Calculated properties

1. orthorhombic PuCa₂O₆ in Pnnm: r2SCAN mean net atomic charge of Ca from Bader analysis 1.63 e, mean net atomic charge of Pu from Bader analysis 2.79 e, mean net atomic charge of O from Bader analysis -1.01 e
2. rhombohedral YK₂RbI₆ in R3: r²SCAN+rVV10 mean net atomic charge of Rb from Bader analysis 0.83 e, mean net atomic charge of K from Bader analysis 0.84 e, mean net atomic charge of Y from Bader analysis 2.00 e, mean net atomic charge of I from Bader analysis -0.75 e
3. orthorhombic Sn₆PdCa in Amm2: r2SCAN mean net atomic charge of Ca from Bader analysis 1.37 e, mean net atomic charge of Pd from Bader analysis -0.73 e, mean net atomic charge of Sn from Bader analysis -0.11 e
4. monoclinic V₂EuO₆ in C2/m: r2SCAN mean net atomic charge of Eu from Bader analysis 1.98 e, mean net atomic charge of V from Bader analysis 2.26 e, mean net atomic charge of O from Bader analysis -1.08 e
5. Ag3Fe(CN)6 in P-31m: r2SCAN mean net atomic charge of Ag from Bader analysis 0.65 e, mean net atomic charge of Fe from Bader analysis 1.23 e, mean net atomic charge of C from Bader analysis 0.90 e, mean net atomic charge of N from Bader analysis -1.43 e
6. C36H20Fe4O12P2S2 in P-1: r²SCAN+rVV10 mean net atomic charge of Fe from Bader analysis 0.71 e, mean net atomic charge of H from Bader analysis 0.07 e, mean net atomic charge of C from Bader analysis 0.24 e, mean net atomic charge of P from Bader analysis 1.10 e, mean net atomic charge of O from Bader analysis -1.20 e, mean net atomic charge of S from Bader analysis -0.30 e
7. tetragonal BiAu₃Ba₄ in I4/mmm: r2SCAN mean net atomic charge of Ba from Bader analysis 1.26 e, mean net atomic charge of Au from Bader analysis -1.18 e, mean net atomic charge of Bi from Bader analysis -1.48 e
8. tetragonal Ga₂ZnAgCa in I4̄m2: r2SCAN mean net atomic charge of Ca from Bader analysis 1.41 e, mean net atomic charge of Ag from Bader analysis -0.57 e, mean net atomic charge of Zn from Bader analysis -0.11 e, mean net atomic charge of Ga from Bader analysis -0.37 e
9. monoclinic Li₄NiV₃P₄O₁₆ in Pm: r²SCAN+U mean net atomic charge of Li from Bader analysis 0.91 e, mean net atomic charge of Ni from Bader analysis 1.40 e, mean net atomic charge of V from Bader analysis 1.58 e, mean net atomic charge of P from Bader analysis 3.86 e, mean net atomic charge of O from Bader analysis -1.57 e
10. hexagonal Ru₃Mn₃MgAs₄ in P6̄m2: r2SCAN mean net atomic charge of Mg from Bader analysis 1.66 e, mean net atomic charge of Mn from Bader analysis 0.78 e, mean net atomic charge of Ru from Bader analysis -0.37 e, mean net atomic charge of As from Bader analysis -0.73 e
11. triclinic FeCr₂V₃P₆O₂₄ in P1: r²SCAN+U mean net atomic charge of Fe from Bader analysis 2.04 e, mean net atomic charge of Cr from Bader analysis 1.99 e, mean net atomic charge of V from Bader analysis 2.07 e, mean net atomic charge of P from Bader analysis 3.90 e, mean net atomic charge of O from Bader analysis -1.48 e
12. tetragonal Ag₈Cu₄Ca in I4/mmm: r2SCAN mean net atomic charge of Ca from Bader analysis 1.45 e, mean net atomic charge of Cu from Bader analysis 0.00 e, mean net atomic charge of Ag from Bader analysis -0.18 e
13. trigonal Al₂Zn₂ScLa in P3̄m1: r2SCAN mean net atomic charge of La from Bader analysis 1.34 e, mean net atomic charge of Sc from Bader analysis 1.44 e, mean net atomic charge of Zn from Bader analysis -1.50 e, mean net atomic charge of Al from Bader analysis 0.11 e
14. tetragonal Ca₂Cs₃At₂Br₅ in I4/mmm: r²SCAN+rVV10 mean net atomic charge of Cs from Bader analysis 0.84 e, mean net atomic charge of Ca from Bader analysis 1.54 e, mean net atomic charge of At from Bader analysis -0.77 e, mean net atomic charge of Br from Bader analysis -0.81 e
15. rhombohedral Y₇BCl₁₂ in R3̄: r²SCAN+rVV10 mean net atomic charge of Y from Bader analysis 1.79 e, mean net atomic charge of B from Bader analysis -2.76 e, mean net atomic charge of Cl from Bader analysis -0.81 e
16. rhombohedral AgTiB in R3̄m: r2SCAN mean net atomic charge of Ti from Bader analysis 1.34 e, mean net atomic charge of Ag from Bader analysis -0.43 e, mean net atomic charge of B from Bader analysis -0.91 e
17. Rb3NdAc2O6 in C2/m: r2SCAN mean net atomic charge of Rb from Bader analysis 0.80 e, mean net atomic charge of Nd from Bader analysis 2.11 e, mean net atomic charge of Ac from Bader analysis 2.17 e, mean net atomic charge of O from Bader analysis -1.48 e
18. orthorhombic Pt₅RhMo₂ in Amm2: r2SCAN mean net atomic charge of Mo from Bader analysis 1.24 e, mean net atomic charge of Rh from Bader analysis -0.14 e, mean net atomic charge of Pt from Bader analysis -0.47 e
19. tetragonal Ga₃Pt₄PdSr₂ in P4̄m2: r2SCAN mean net atomic charge of Sr from Bader analysis 1.42 e, mean net atomic charge of Pd from Bader analysis -0.29 e, mean net atomic charge of Pt from Bader analysis -1.02 e, mean net atomic charge of Ga from Bader analysis 0.51 e
20. Ti2FeCo in P4/mmm: r2SCAN mean net atomic charge of Ti from Bader analysis 1.28 e, mean net atomic charge of Fe from Bader analysis -1.27 e, mean net atomic charge of Co from Bader analysis -1.29 e
21. C22H28CuN2O10 in P-1: r²SCAN+rVV10 mean net atomic charge of N from Bader analysis -1.31 e, mean net atomic charge of H from Bader analysis 0.06 e, mean net atomic charge of Cu from Bader analysis 1.30 e, mean net atomic charge of C from Bader analysis 0.53 e, mean net atomic charge of O from Bader analysis -1.20 e
22. cubic NiK₂Br₆ in Fm3̄m: r²SCAN+U+rVV10 mean net atomic charge of K from Bader analysis 0.87 e, mean net atomic charge of Ni from Bader analysis 0.92 e, mean net atomic charge of Br from Bader analysis -0.44 e
23. tetragonal Mn₅TaTi₄ in P4/mmm: r2SCAN mean net atomic charge of Ti from Bader analysis 1.11 e, mean net atomic charge of Ta from Bader analysis 0.64 e, mean net atomic charge of Mn from Bader analysis -1.02 e
24. CdZnTeSe in I212121: r²SCAN+rVV10 mean net atomic charge of Cd from Bader analysis 0.70 e, mean net atomic charge of Zn from Bader analysis 0.72 e, mean net atomic charge of Te from Bader analysis -0.60 e, mean net atomic charge of Se from Bader analysis -0.82 e
25. ZnInPS in R3m: r2SCAN mean net atomic charge of Zn from Bader analysis 0.89 e, mean net atomic charge of In from Bader analysis 1.04 e, mean net atomic charge of P from Bader analysis -0.95 e, mean net atomic charge of S from Bader analysis -0.98 e
26. Ag5Se2F in Cm: r2SCAN mean net atomic charge of Ag from Bader analysis 0.35 e, mean net atomic charge of Se from Bader analysis -0.50 e, mean net atomic charge of F from Bader analysis -0.76 e
27. cubic InAgFr₂Br₆ in Fm3̄m: r²SCAN+rVV10 mean net atomic charge of Fr from Bader analysis 0.87 e, mean net atomic charge of Ag from Bader analysis 0.58 e, mean net atomic charge of In from Bader analysis 1.50 e, mean net atomic charge of Br from Bader analysis -0.64 e
28. orthorhombic ZnRuSc in Imma: r2SCAN mean net atomic charge of Sc from Bader analysis 1.52 e, mean net atomic charge of Ru from Bader analysis -1.22 e, mean net atomic charge of Zn from Bader analysis -0.30 e
29. orthorhombic Zn₂PdLaSi in Imm2: r2SCAN mean net atomic charge of La from Bader analysis 1.55 e, mean net atomic charge of Pd from Bader analysis -0.88 e, mean net atomic charge of Zn from Bader analysis -0.12 e, mean net atomic charge of Si from Bader analysis -0.43 e
30. rhombohedral Fe₁₁VSi₄ in R3̄m: r2SCAN mean net atomic charge of V from Bader analysis 1.01 e, mean net atomic charge of Fe from Bader analysis -0.04 e, mean net atomic charge of Si from Bader analysis -0.16 e
31. tetragonal CrTmO₄ in I4₁22: r²SCAN+U mean net atomic charge of Tm from Bader analysis 2.28 e, mean net atomic charge of Cr from Bader analysis 2.11 e, mean net atomic charge of O from Bader analysis -1.10 e
32. monoclinic BiRb₃Cl₆ in P2₁/c: r²SCAN+rVV10 mean net atomic charge of Rb from Bader analysis 0.87 e, mean net atomic charge of Bi from Bader analysis 1.77 e, mean net atomic charge of Cl from Bader analysis -0.73 e